Simulation summary

We ran r2SCAN ΔSCF on HSE06+D3(BJ) geometries on a W atom (bonded to 5 Se at 2.49 to 2.53 Å and 2 W at 3.09 to 3.11 Å; 2.5 Å from the defect's centre; 3.1 Å into the monolayer WSe2 from the other interface) at a Se vacancy (charge 0; 1.6 Å into the monolayer WSe2 from the interface) in a stack of amorphous HfO2 on monolayer WSe2 (remark: atoms' shifts narrowly missed their lab check; one small model of the interface) and found that its core-level W 4f binding-energy shift (relative to the same atom without the defect) is -0.01 eV.

When a W atom (bonded to 1 O at 2.06 Å and 10 W at 2.69 to 3.25 Å; bonded to the added O; 4.4 Å into the electrode from the electrode's other outer plane) at interstitial O (3.3 Å into the electrode from the electrode's outer plane) in a stack of a-Al2O3 between two W(110) contacts (6.2 extra O/nm²) is calculated with LAK ΔSCF on r2SCAN geometries (remark: atoms' shifts narrowly missed their lab check; one small model of the interface; the stack has a lower, rebuilt form), the core-level W 4f binding-energy shift (relative to the same atom without the defect) is 0.24 eV.